First-principles data

With DFT (r2SCAN), we obtain for AuPdTi<sub>4</sub> (space group P4/mmm) a states at Fermi level with spin-orbit coupling of 0.60 per eV per atom. With DFT (r2SCAN), we obtain for Nb3Bi (space group Pm-3n) a states at Fermi level with spin-orbit coupling of 0.30 per eV per atom. With DFT (r2SCAN), we obtain for NpNiLiS<sub>3</sub> (space group P2<sub>1</sub>/m) a states at Fermi level with spin-orbit coupling of 0.39 per eV per atom. With DFT (r2SCAN), we obtain for Ti2BiSe (space group P21/c) a states at Fermi level with spin-orbit coupling of 0.26 per eV per atom. Calculations on Zr3RhPt2ZnIn2 (space group Amm2) with DFT (r2SCAN) yield a states at Fermi level with spin-orbit coupling of 0.56 per eV per atom. With DFT (r2SCAN), we obtain for LiAcPd2Ge (space group I-4m2) a states at Fermi level with spin-orbit coupling of 0.55 per eV per atom. With DFT (r2SCAN), we obtain for IrOsRbP<sub>2</sub> (space group I-4m2) a states at Fermi level with spin-orbit coupling of 0.25 per eV per atom and a cohesive energy with spin-orbit coupling of 4.97 eV/atom. Calculations on BiCu<sub>2</sub>Pd<sub>5</sub>Sr<sub>2</sub> (space group P4/mbm) with DFT (r2SCAN) yield a states at Fermi level with spin-orbit coupling of 0.20 per eV per atom. With r2SCAN+rVV10, we obtain for Y<sub>2</sub>SiTe (space group R-3m) a states at Fermi level with spin-orbit coupling of 0.12 per eV per atom. With r2SCAN+rVV10, we obtain for InPo (space group R3m) a states at Fermi level with spin-orbit coupling of 0.018 per eV per atom. Calculations on CuAu2Zn (space group I4/mmm) with DFT (r2SCAN) yield a states at Fermi level with spin-orbit coupling of 0.27 per eV per atom. Calculations on Bi<sub>2</sub>La<sub>3</sub>Te (space group P-3m1) with r2SCAN+rVV10 yield a states at Fermi level with spin-orbit coupling of 0.37 per eV per atom. Calculations on Co<sub>10</sub>WB<sub>3</sub> (space group Fm-3m) with DFT (r2SCAN) yield a states at Fermi level with spin-orbit coupling of 0.53 per eV per atom and a cohesive energy with spin-orbit coupling of 5.28 eV/atom. With DFT (r2SCAN), we obtain for PtNiLa<sub>2</sub>N (space group P2<sub>1</sub>/m) a states at Fermi level with spin-orbit coupling of 0.55 per eV per atom and a cohesive energy with spin-orbit coupling of 5.47 eV/atom. Calculations on MgMnPt2 (space group Cmmm) with DFT (r2SCAN) yield a states at Fermi level with spin-orbit coupling of 0.25 per eV per atom and a cohesive energy with spin-orbit coupling of 4.59 eV/atom. Calculations on Ga<sub>2</sub>Au<sub>3</sub>Y<sub>2</sub> (space group C2/m) with DFT (r2SCAN) yield a states at Fermi level with spin-orbit coupling of 0.45 per eV per atom.